{"compound": "CaGa4O7", "space_group": "C2/c", "system": "(111) surface", "method": "r²SCAN", "surface energy [J/m²]": 1.09}
{"compound": "ScAl3C3", "space_group": "P63/mmc", "method": "the study of doping limits (r²SCAN, against HSE06's band edges)", "p-type doping limit above the valence-band top [eV]": -0.22, "n-type doping limit below the conduction-band bottom [eV]": -0.94}
{"compound": "(01-1) ferric molybdate surface", "space_group": "P-1", "method": "r²SCAN+U+rVV10", "remark": "perhaps lowered by a distortion", "surface energy [J/m²]": 0.40}
{"compound": "Mn4Rh6CuAuIn4", "space_group": "P21", "method": "r²SCAN", "volume [Å³ per atom]": 15.6}
{"compound": "(0001) Sm18Si4As17 surface", "space_group": "R-3m", "method": "PET-MAD, on structures that it relaxed and DFT didn't", "remark": "on (0001), nearest to Si", "barrier to splitting gaseous H2O by a learned potential, which relaxed the structures [eV]": 0.36, "barrier to splitting adsorbed H2O by a learned potential, which relaxed the structures [eV]": 0.60, "transition-state energy for splitting H2O by a learned potential, which relaxed the structures [eV]": 0.36}
{"compound": "PrBi8Fe7(BO3)16", "space_group": "R-3", "method": "r²SCAN+U, from the elastic constants", "longitudinal sound speed of a polycrystal [km/s]": 6.21, "shear sound speed of a polycrystal [km/s]": 3.21, "Debye temperature from the elastic constants [K]": 468}
{"compound": "(11-20) Ag3AlSb2S6 surface", "space_group": "R-3", "method": "r²SCAN+rVV10", "remark": "perhaps lowered by a distortion", "surface energy [J/m²]": 0.49}
{"compound": "Rh4GeSbAs2", "space_group": "Pm", "system": "(101) surface", "method": "r²SCAN+rVV10", "surface energy [J/m²]": 1.49}
{"compound": "Na2BaCrO5", "space_group": "I4/mcm", "system": "face: (0 0 1)", "method": "r²SCAN", "mean surface energy of the equilibrium shape [J/m²]": 0.43, "share of the equilibrium shape on its main form of face [%]": 41, "flatness of the equilibrium shape": 1.04, "elongation of the equilibrium shape": 1, "sphericity of the equilibrium shape": 0.90, "formation energy of a 5 nm particle [eV per atom]": -2.122}
{"compound": "(01-12) HfCu2As2 surface", "space_group": "P-3m1", "method": "r²SCAN", "work function [eV]": 4.41}
{"compound": "Fe8Ga", "space_group": "I4/mmm", "method": "r²SCAN", "largest atomic moment [μB]": 2.78, "magnetisation [T]": 2.26, "size of the spin polarisation at Fermi level [%]": 41, "lead of parallel spins over the best other order [meV per magnetic atom]": 219}
{"compound": "Rh2TiGe", "space_group": "I4/mmm", "method": "r²SCAN", "formation energy [eV per atom]": -0.83}